Task: estimate the TASK result for C_i near the SiO2/4H-SiC(11-20) interface (0.7 Å into the amorphous SiO2 from interface 2, bonded to 1 C + 1 O at charge +2, bonded to 1 O + 2 Si at charge -2) (remark: one site in one model; a metastable level in HSE06; includes a wider rearrangement of the stack; the same calculation in HSE06 missed its lab check).
Answer: transition level above valence band of 4H-SiC (+2/+1) 1.33 eV and transition level above valence band of 4H-SiC (+1/0) 0.12 eV